Calculated properties

formula  symmetry  system  method  result
LiZn2GaO4  Pmn21  (110)-oriented surface  r2SCAN meta-GGA  surface energy σ 1.0 J m-2
Zr2NiP2  P63/mmc  (10-10)-oriented surface, NM calculation  r2SCAN meta-GGA  surface energy σ 1.9 J m-2
Hf5N6H2  P-3m1  -  r2SCAN meta-GGA  atomic volume 11 Å^3/atom
MnFe2Si3  Cmmm  (131) surface  r2SCAN meta-GGA  WF 4.7 eV
SnGe4Si3  P-43m  -  the study of doping limits (r2SCAN+rVV10, against HSE06's band edges)  Fermi-level limit for hole doping, measured upward from the top of the valence band -1.55 eV; upper limit of the Fermi level under n-type doping, measured down from the CBM -0.65 eV
ThB2C2  P4/mbm  -  r2SCAN meta-GGA  shear modulus 145 GPa; elastic modulus 353 GPa
SrMn4(PO4)6  R-3  element: O, u: Mn 0  r2SCAN+U with 0 eV on Mn  surface oxygen vacancy formation energy 0.01 eV
Be2SeS  P3m1  (10-10)-oriented surface  r2SCAN meta-GGA  surface energy σ 0.5 J m-2